First-principles data

formula & symmetry & theory & density [g/cm³] & decomposition energy (negative if stable) [meV atom⁻¹] & E_coh per atom [eV per atom] \\
\hline
BeAl2SiN4 & Pmn21 & r2SCAN & 3.25 & 26 & 5.84 \\